Simulation summary

| Compound | Space group | System | Functional | Result |
|---|---|---|---|---|
| La2Pd2GaAs | No. 44 | - | optB88-vdW | electronic density of states near the Fermi level (within about 0.2 eV) 0.471 states/eV per atom |
| MoSiC2 | P3m1 | - | RPBE | electronic density of states near the Fermi level (within about 0.2 eV) 0.439 states/eV per atom |
| Nb6InPb | No. 200 | +3% biaxial strain parallel to (001) | PBEsol | electronic density of states near the Fermi level (within about 0.2 eV) 1.339 states/eV per atom; strain energy per atom 22.12 meV atom⁻¹; average in-plane normal stress (+ tensile, − compressive) 7.028 GPa |
| Ru3Ir2NiCu2 | No. 21 | - | PBE | electronic density of states near the Fermi level (within about 0.2 eV) 1.186 states/eV per atom |
| FePt2Ni5 | P4/mmm | -0.75% biaxial strain in the (001) plane | LDA | electronic density of states near the Fermi level (within about 0.2 eV) 1.326 states/eV per atom; spin polarisation in the vicinity of the Fermi level -50.94 %; maximum local spin moment 2.838 μ_B |
| AlP3N4 | Pmm2 | - | PBE+D3 | electronic density of states near the Fermi level (within about 0.2 eV) 0.261 states/eV per atom |
| TaNbW2Mo2 | Amm2 | - | PBE | electronic density of states near the Fermi level (within about 0.2 eV) 0.484 states/eV per atom |
| W3Ag2 | Fmmm | -1.2% biaxial strain in the (100) plane | PBEsol | electronic density of states near the Fermi level (within about 0.2 eV) 0.543 states/eV per atom; strain energy per atom 3.423 meV atom⁻¹; average in-plane normal stress (+ tensile, − compressive) -2.835 GPa |